DFT results

formula  space group  method  result
LuCm3V4O16  C222  DFT (r2SCAN)  average Bader charge of Lu 2.30 e; mean net atomic charge of curium from Bader analysis 2.23 e; average Bader charge of V 2.26 e; average Bader charge of O -1.13 e
SrMg4Ir  Pmma  DFT (r2SCAN)  interband contribution to ε2 at 3 eV 8.4; interband contribution to ε2 at 5 eV 3.3
EuGeS3  P-1  r2SCAN+rVV10  spacing between the uppermost valence band and the next one of like spin 0.00 eV; energy spacing ΔE between the α- and β-spin valence-band tops 2.38 eV
CePa9O20  P-1  DFT (r2SCAN)  Ce 5d orbital occupancy per atom 1.2; mean energy of the filled cerium 5d states measured from the Fermi level -6.43 eV; Ce 4f orbital occupancy per atom 1.2; mean energy of the filled cerium 4f states measured from the Fermi level -1.09 eV; Pa 6d orbital occupancy per atom 1.4; mean energy of the filled protactinium 6d states measured from the Fermi level -6.97 eV